Calculated properties

a mean-field microkinetic model on r2SCAN+rVV10//rev-vdW-DF2 (worse than guessing on published processes) predicts that thermal (plasma-free) ALD of Ir on Ir(111), Ir(acac)(CO)<sub>2</sub> + CH<sub>3</sub>OH chemistry (doses: 10 Pa for 2 s then 100 Pa for 10 s, with 5 s purges, acac: acetylacetonate) (remark: this model missed its lab check; the model has no sink for the precursor's carbon, so any that stays limits growth; unlimited, CVD-like growth from an endless supply of gas, with solid C favoured) has a net Ir growth per cycle (300 °C) of 0.15 atoms/nm².